Calculated properties

Calculations on solid Fe(C8H12ISi)2 (C8H12ISi has SMILES C[Si](C)(C)[c-]1ccc(I)c1) (molecular solid, space group: P21/c, formula units per primitive cell: 4) with rev-vdW-DF2 yield a mean Fe-C bond length of 2.034 Å, a closest approach of carbon and hydrogen atoms in different molecules of 2.71 Å, a closest approach of iodine and hydrogen atoms in different molecules of 3.05 Å and a closest approach of iodine and carbon atoms in different molecules of 3.66 Å.
Calculations on the reaction O-H* + O-Ta(OEt)4* → (O)2Ta(OEt)3* + EtOH (later ligand exchange; following O-H* + Ta(OEt)5 → O-Ta(OEt)4* + EtOH; the grafted Ta is bonded to one O and one OH of the surface) on amorphous SiO2 with 4.1 OH per nm² (1.45 nm² cell) with transition-state theory on r2SCAN+rVV10 (remark: this method missed its lab check on barriers; one patch of a glass that a learned potential made; the products lie above the transition state) yield a common logarithm of the barrier-crossing rate coefficient in s⁻¹ at 100 °C of 10.0, a common logarithm of the barrier-crossing rate coefficient in s⁻¹ at 200 °C of 10.7, a common logarithm of the barrier-crossing rate coefficient in s⁻¹ at 300 °C of 11.1 and a common logarithm of the barrier-crossing rate coefficient in s⁻¹ at 400 °C of 11.4.
Calculations on the reaction MoCp2Cl2* → MoCpCl2* + (Cp)* on Mo(110) precovered with 9.1 CO per nm² (1.75 nm² cell) with optB88-vdW//rev-vdW-DF2 (remark: the same calculation in rev-vdW-DF2 missed its lab check on clean surfaces' barriers; the barrier may be far too high, as the path may not begin at the reactant's lowest pose; any barrier to entering the layer is left out; no saddle, and the path may rise further) yield an energy of the highest point on the proposed path relative to the gas-phase reactant of -0.99 eV.
With r2SCAN+rVV10//rev-vdW-DF2, we obtain for CO adsorbed on the Ir(211) surface with 9.1 preadsorbed CO per nm² (A = 1.09 nm²) (remark: the same calculation in rev-vdW-DF2 missed its lab check on clean surfaces) an adsorption energy ΔE_ads (exothermic negative) of -1.87 eV and a ΔE_ads relative to the clean surface (positive = weaker adsorption) of 0.85 eV.
With HSE, we obtain for F_O-N_O in HZO (HfZrO4) (No. 7) (polar orthorhombic phase, Hf and Zr in alternate (001) planes, charge +1, spin 1/2, on the O site with 1 Hf and 2 Zr at a mean 2.11 Å and the O site with 2 Hf and 1 Zr at a mean 2.11 Å, about C1 symmetry, nucleus: F with 2 Zr at 2.14 to 2.29 Å and 1 Hf at 2.31 Å, part of the defect, 2.85 Å from the atom with the most spin) (remark: this charge is never the stable one; in a test radical the isotropic part was over 25% off the all-electron value) an isotropic part of the fluorine-19 hyperfine coupling of -7.46 MHz and a ¹⁹F axial hyperfine parameter (A∥ − a_iso)/2 of 1.89 MHz.
Calculations on CF2CCHC(CF2)O* dissociating to CFCCHC(CF2)O* + F* on Al/Cu-terminated θ-CuAl2(101) with harmonic transition-state theory on r2SCAN+rVV10//rev-vdW-DF2 (remark: the same calculation in rev-vdW-DF2 missed its lab check on barriers) yield a log10 of the forward rate constant in s⁻¹ at 200 °C of 7.7, a log10 of the forward rate constant in s⁻¹ at 300 °C of 8.4 and a log10 of the forward rate constant in s⁻¹ at 400 °C of 9.0.
Calculations on an O atom (neighbours Ga at 1.89 Å (which has 4 O), Zn at 1.92 Å (4 O), In at 2.08 Å (5 O)) in non-crystalline In–Ga–Zn oxide with [In]:[Ga]:[Zn] = 1:1:2 (undefected host, quenched structure no. 5, broadening width 1 eV, energies corrected to reproduce the experimental peak in ZnO) with r2SCAN with half a core hole (remark: not checked against measurements; a learned potential made the glass) yield a maximum cross-section σ_max of the 1st of 2 O K-edge absorption peaks of 0.93 Mb and a σ_abs at O K-edge peak 2 of 2 of 1.41 Mb.
Calculations on the band of the bend of OH bonded to Ga and In (mixed with the bend of OH bonded to two Zn; the 3rd highest in wavenumber of 4 such; one mode per cell) at the reacting site after the step O-H* + O-WF5* → (O)2WF4* + HF (earlier: WF6 binds at O-H and loses F as HF) on amorphous InGaZnO4 slab bearing 6.9 OH per square nanometer of surface (simulation cell of 1.2 nm²) with r2SCAN+rVV10 (remark: one small patch, and a learned potential made the glass; the product may have lower forms) yield a participation of the named motion in the band of 69 %.
Calculations on O_N-Zr_Al in 2H-aluminum nitride (charge 0, spin 1, about Cs symmetry, nucleus: Al with 4 N at 1.85 to 1.90 Å, 3.33 Å from the atom with the most spin) with DD-PBE0 on HSE06 geometries (remark: the ground state is unsure; the isotropic part lacks core polarization) yield a ²⁷Al isotropic hyperfine coupling constant of 5.02 MHz and a ²⁷Al anisotropic hyperfine constant b (A∥ = a + 2b) of 0.35 MHz.
With r2SCAN+rVV10, we obtain for the tetragonal polymorph of Hf0.5Zr0.5O2 (P42/nmc) with 12.5% of its cation sites taken by Y and 6.25% by Mo (0 GPa, Hf13Zr13Y4Mo2O64 quasirandom supercell, single configuration) (remark: not checked against measurements; the tetragonal cell is distorted, and is tetragonal only on average) a mean electronic dielectric constant of 4.95.
Calculations on C on Si's site near the interface of SiO2 on 4H-SiC(11-20) (2.0 Å into the amorphous SiO2 from interface 2, at a site bonded to 1 C + 3 O, Fermi level at the VBM of 4H-SiC, against graphite and Si) with r²SCAN (remark: one site in one model; not checked against measurements) yield a defect formation energy E_f for q = +1 of 5.88 eV and a defect formation energy E_f for q = 0 of 6.67 eV.
Calculations on the reaction Ni(CO)4 → Ni(CO)3* + CO* (dissociative adsorption) on bare Cu(111) (0.88 nm² cell) with r2SCAN+rVV10 (remark: not checked against measurements) yield an adsorption energy before reaction (negative if bound) of -1.20 eV, a reaction energy relative to the separated reactants of -1.36 eV and a ΔE_rxn from the separated reactants to the product, at the most favourable site found of -1.73 eV.
Calculations on Mg_Ga-P_N in α-gallium nitride (charge 0, spin 1/2, about C3v symmetry, nucleus: P with 3 Ga at 2.23 Å and 1 Mg at 2.49 Å, part of the defect and with the most spin) with HSE yield a net unpaired spin inside the atomic Voronoi polyhedron of 0.549 electrons, a local s-channel spin population (PAW-sphere projection) of 0.013 electrons and a site-projected net spin of p character (PAW sphere) of 0.328 electrons.
Calculations on a single Cr adatom on bare monoclinic ZrO2(-111) with rev-vdW-DF2 (remark: the same calculation in r2SCAN+rVV10 missed its lab check on barriers; assumes that the spin changes freely along the path) yield an activation energy for adatom hopping along the easiest direction of 0.873 eV.
With r2SCAN molecular dynamics, we obtain for one impact of a neutral 25 eV Ar atom on hydroxylated monoclinic HfO2(-111), with 2.3 terminal OH and 2.3 bridging OH per nm² (incident along the normal, aimed at a point 0.1 Å from the highest Hf atom, on a line that passes 1.78 Å from O 0.7 Å below the top and 0.10 Å from Hf 1.7 Å below the top, slab at 0 K, at the moment of the greatest force on the projectile) (remark: the total energy wasn't well conserved; one trajectory, not a mean) a kinetic energy of the projectile of 1.22 eV.
With harmonic transition-state theory on r2SCAN+rVV10//rev-vdW-DF2, we obtain for CH2CCH* → CH2CC* + H* on Al/Cu-terminated η2-CuAl(001) (axes b < c < a) (remark: the same calculation in rev-vdW-DF2 missed its lab check on barriers) a log10 of the forward rate constant in s⁻¹ at 200 °C of 0.7, a log10 of the forward rate constant in s⁻¹ at 300 °C of 2.9, a log10 of the forward rate constant in s⁻¹ at 400 °C of 4.5 and a log10 k_b (s⁻¹ per site, unit coverages) at 300 °C of 7.4.
Calculations on an O atom (bonded to 4 In; to 3 In without the defect; 3.32 Å from the defect) at an O vacancy holding one H (charge +1; as H on metal; the missing O was bonded to 2 In and 1 Ga; nearest metals Ga at 2.0 Å, In at 2.3 Å, In at 2.7 Å, Zn at 3.7 Å and Ga at 3.8 Å) in non-crystalline In–Ga–Zn oxide with [In]:[Ga]:[Zn] = 10:1:1 with HSE06 on r2SCAN geometries (remark: such values missed their lab check; a learned potential made the glass) yield an electric quadrupole coupling constant C_Q of the O-17 nucleus of 5.81 MHz.
With r2SCAN on HSE06 geometries, we obtain for Sn_Ge-Va_Si in zinc-blende SiGe (an ordered alloy, charge 0, spin 1, about C3v symmetry, nucleus: Si with 4 Ge at 2.39 to 2.41 Å, 2.4 Å from the atom with the most spin, mean of 6 alike) (remark: the ground state is unsure; probably depends on the cell's size; the isotropic part lacks core polarization) a ²⁹Si isotropic hyperfine coupling constant of -5.41 MHz and a silicon-29 dipolar hyperfine coupling constant (A∥ − A_iso)/2 of -2.23 MHz.
Calculations on the reaction Mo((CH3)3CN)2(N(CH3)2)2(g) + 2 SiCl4(g) + 2 H2(g) → MoSi2(s) + 2 CH3C(CH2)CH3(g) + 2 CH3NCH2(g) + N2(g) + 8 HCl(g) with ωB97M(2) with measured sublimation enthalpies and rev-vdW-DF2's formation energy of the solid (remark: the same calculation in ωB97M-V missed its lab check) yield a reaction enthalpy at 298 K of 7.07 eV.
With GGA-PBEsol, we obtain for Au/InP(110) (single adatom, bare surface) (remark: the same calculation in r2SCAN+rVV10 missed its lab check on barriers; the program warned about an electronic state) an activation energy for adatom hopping along the easiest direction of 0.078 eV and a second-lowest directional hopping barrier for surface diffusion of 0.831 eV.
With PW6B95-D3(BJ)//ωB97X-D3(BJ), we obtain for the ligand redistribution HfCl4(g) + SiF4(g) → HfCl3F(g) + SiClF3(g) (remark: not checked against measurements) a molar reaction enthalpy Δ_rH at T = 298 K of 34.3 kJ mol⁻¹.
With G0W0@ωB97X-D3(BJ)//ωB97X-D3(BJ), we obtain for gaseous PCl2(NEt2) (name: dichloro(diethylamino)phosphine) (remark: not checked against measurements) an E_B of occupied level 22 (numbered from the HOMO, degenerate levels grouped) of 29.0 eV.
Calculations on I adatom on Ru(0001) precovered with 6.9 CH3 per nm² (A = 1.02 nm²) with r2SCAN+rVV10//rev-vdW-DF2 (remark: the same calculation in rev-vdW-DF2 missed its lab check on clean surfaces) yield an adsorption energy ΔE_ads (exothermic negative) of -3.17 eV and a ΔE_ads relative to the clean surface (positive = weaker adsorption) of 0.73 eV.
With HSE06 (relaxed in HSE06), we obtain for H_i in a-Sn-Zn-O (Sn:Zn = 1:1) (realization no. 1 of the 155-atom cell, electron chemical potential at the CBM, atomic reference ½H2) (remark: a learned potential made the glass; the activation energy is too high, to judge by measurements on In-Ga-Zn oxides) a formation plus migration energy for long-range diffusion, from the lowest-energy site, charge state +1 of 0.19 eV.
Calculations on the point defect Ir_Al in α-alumina (No. 167) (charge +2, spin 1, about C1 symmetry, nucleus: O with 3 Al at 1.91 to 2.12 Å and 1 Ir at 1.96 Å, 1.96 Å from the atom with the most spin) with r2SCAN on HSE06 geometries (remark: in a test radical the isotropic part was over 25% off the all-electron value) yield a ¹⁷O A_iso of -6.00 MHz and a ¹⁷O anisotropic HFCC A_aniso (A∥ = A_iso + 2A_aniso) of -6.44 MHz.
With BEEF-vdW on rescaled rev-vdW-DF2 geometries, we obtain for Zr substituting for one Nb atom at a depth of 1.2 Å in Si-terminated NbSi2(10-12) (remark: the same calculation in rev-vdW-DF2 missed its lab check on pure metals) a formation energy of substitutional Zr on the Nb site (referenced to the elemental solids) of -0.23 eV and a segregation energy ΔE_seg referenced to a like site 4.1 Å beneath the surface (negative values favour this site) of -0.47 eV.
Calculations on an In atom (bonded to 5 O; 2.70 Å from the defect) at an O vacancy (charge +2; the missing O was bonded to 4 In; nearest metals In at 2.3 Å, In at 2.7 Å, In at 2.7 Å, In at 2.9 Å and In at 3.5 Å) in amorphous In-Zn mixed oxide with a molar In-to-Zn ratio of 5:1 with r²SCAN (remark: not checked against measurements; a learned potential made the glass; includes a lasting rearrangement of the glass; without the cell's charged background, about 0.2 eV higher per unit of positive charge; with the core hole its sign may differ) yield an initial-state contribution to the In 1s binding energy shift from the average over In atoms in the defect-free film of 0.94 eV and an initial-state contribution to the In 1s binding energy shift, referenced to the same atom with no defect present of 0.42 eV.
Calculations on CHCHNCH* dissociation to CHCHN* + CH* on NiAl(100)-Al with rev-vdW-DF2 (remark: not checked against measurements) yield a ΔE_rxn (species adsorbed separately) of -1.15 eV.
With HSE, we obtain for the point defect Sr_Al in indium aluminum phosphide InAl3P4 (No. 215) (ordered alloy) (remark: a charge may not be stable; the host's gap may be too narrow; not checked against measurements) a trap level E_t − E_v (+/0) of 0.04 eV and a trap depth E_c − E_t (+/0) of 2.36 eV.
Calculations on Pt_Si-Li_i in c-silicon (charge 0, spin 1/2, about C1 symmetry, nucleus: Si with 3 Si at 2.35 to 2.38 Å, 1 Pt at 2.36 Å and 1 Li at 2.67 Å, 2.36 Å from the atom with the most spin) with HSE (remark: the ground state is unsure; the isotropic part lacks core polarization) yield a ²⁹Si HFC A_xx (principal value of smallest magnitude) of -83.9 MHz, a ²⁹Si hyperfine parameter A_2 (principal values ordered by magnitude) of -85.0 MHz and a ²⁹Si principal hyperfine coupling constant of largest magnitude of -144 MHz.
With transition-state theory with Eckart tunneling on PBE0-D3(BJ)//ωB97X-D3(BJ), we obtain for the gas-phase oxidative addition MoHCp(CO)2 + CH4 → MoH2(CH3)Cp(CO)2 (remark: the same calculation in ωB97M-V missed its lab check on rates; may be far slower at low pressure) a log10 k at 100 °C (high-pressure limit, k in cm³ molecule⁻¹ s⁻¹) of -13.8, a log10 k at 200 °C (high-pressure limit, k in cm³ molecule⁻¹ s⁻¹) of -13.7, a log10 k at 300 °C (high-pressure limit, k in cm³ molecule⁻¹ s⁻¹) of -13.6 and a log10 k at 400 °C (high-pressure limit, k in cm³ molecule⁻¹ s⁻¹) of -13.5.
With HSE06-D3(BJ) on r2SCAN+rVV10 geometries, we obtain for a bilayer of GaSe-type GaInS2 (S-Ga-In-S from the bottom) on HfSe2 in AbC CaaC stacking (stacking sequence read from the bottom up, capital letters denote anions, lattice-matched by strain) (remark: not checked against measurements) an electrostatic potential step Δφ across the slab (vacuum above minus below) of -318.6 mV.